Q: What does HISS give for BiFeB2O6 (R-3, No. 148) (on the lattice of YFeB2O6)?
A: The minimum optical phonon frequency ω_min at the Γ point (imaginary modes negative) is 122.8 1/cm.

Q: What does r²SCAN give for Cs2AgRhF6 (Fm-3m, No. 225)?
A: The minimum optical phonon frequency ω_min at the Γ point (imaginary modes negative) is 71.29 1/cm, the mean high-frequency relative permittivity is 3.144, the zero-frequency electronic refractive index (directional average) is 1.773 and the refractive index difference n_e − n_o is 0.000.

Q: What does HSE06 give for cubic CaSiO3 perovskite (Pm-3m, No. 221)?
A: The minimum optical phonon frequency ω_min at the Γ point (imaginary modes negative) is 230.2 1/cm.

Q: What does r²SCAN give for ZrNiGe half-Heusler (+3% biaxial strain in the (001) plane)?
A: The minimum optical phonon frequency ω_min at the Γ point (imaginary modes negative) is 188.0 1/cm, the direction-averaged lattice contribution to the thermal conductivity at room temperature is 15.64 W m⁻¹ K⁻¹, the lattice thermal conductivity perpendicular to the c axis at room temperature is 14.64 W m⁻¹ K⁻¹, the c-axis lattice thermal conductivity at room temperature is 17.63 W m⁻¹ K⁻¹ and the isotropic average of the lattice thermal conductivity tensor at room temperature in the absence of isotopic disorder is 18.21 W m⁻¹ K⁻¹.

Q: What does PBEsol give for cubic KTaO3 (started as Pm-3m) (remark: doubtful)?
A: The minimum optical phonon frequency ω_min at the Γ point (imaginary modes negative) is 80.92 1/cm.

Task: estimate the rVV10 result for W3S2Se4 (P3m1, No. 156).
Answer: minimum optical phonon frequency ω_min at the Γ point (imaginary modes negative) 15.20 1/cm

Task: estimate the PBEsol result for GeO2 (I41/amd).
Answer: minimum optical phonon frequency ω_min at the Γ point (imaginary modes negative) 192.1 1/cm

Q: What does HSE06 give for AgCuGa2O4 (P-6m2, No. 187) (-3.6% biaxial strain in the (0001) plane)?
A: The minimum optical phonon frequency ω_min at the Γ point (imaginary modes negative) is 42.27 1/cm.

Task: estimate the PBEsol result for Y2InO (R-3m, No. 166).
Answer: minimum optical phonon frequency ω_min at the Γ point (imaginary modes negative) 87.76 1/cm, 300 K lattice-scattering resistivity in the basal plane 18.79 μΩ-cm, c-axis resistivity due to electron-phonon scattering at room temperature 56.84 μΩ-cm, λ_ep 0.311 and electronic mean free path ℓ at room temperature 8.904 nm

Q: What does PBEsol give for Rb2AuH5 (I4mm, No. 107) (+3.6% biaxial strain in the (001) plane, other dimensions held)?
A: The minimum optical phonon frequency ω_min at the Γ point (imaginary modes negative) is 55.09 1/cm.

Task: estimate the r²SCAN result for BaCa2SeO6 (R-3, No. 148) (+1% biaxial strain in the (0001) plane).
Answer: minimum optical phonon frequency ω_min at the Γ point (imaginary modes negative) 89.29 1/cm, mean high-frequency relative permittivity 3.555, zero-frequency electronic refractive index (directional average) 1.885 and refractive index difference n_e − n_o -0.015

Q: What does SevenNet-0 (machine-learned potential) give for BaSrCo3O5 (Amm2, No. 38) (remark: doubtful: it relaxed to a cell whose proportions differ from the given one's by over 8%)?
A: The minimum optical phonon frequency ω_min at the Γ point (imaginary modes negative) is -69.18 1/cm.

Task: estimate the SevenNet-l3i5+D3(BJ) (machine-learned potential) result for Sb2Se2Te (R3m) (-2.4% uniaxial strain along [1-100]).
Answer: minimum optical phonon frequency ω_min at the Γ point (imaginary modes negative) 41.35 1/cm

Q: What does PBEsol give for Fe3InSn2 (P6/mmm, No. 191) (remark: not the ground state)?
A: The minimum optical phonon frequency ω_min at the Γ point (imaginary modes negative) is 84.27 1/cm.

Q: What does PBEsol give for CaPdO3 (R-3, No. 148)?
A: The minimum optical phonon frequency ω_min at the Γ point (imaginary modes negative) is 197.6 1/cm, the mean high-frequency relative permittivity is 6.775, the direction-averaged lattice contribution to the thermal conductivity at room temperature is 8.886 W m⁻¹ K⁻¹, the lattice thermal conductivity perpendicular to the c axis at room temperature is 9.913 W m⁻¹ K⁻¹, the c-axis lattice thermal conductivity at room temperature is 6.833 W m⁻¹ K⁻¹ and the isotropic average of the lattice thermal conductivity tensor at room temperature in the absence of isotopic disorder is 8.960 W m⁻¹ K⁻¹.

Task: estimate the Stillinger-Weber (force field) result for Cd4ZnTe5 (Imm2, No. 44).
Answer: minimum optical phonon frequency ω_min at the Γ point (imaginary modes negative) 44.27 1/cm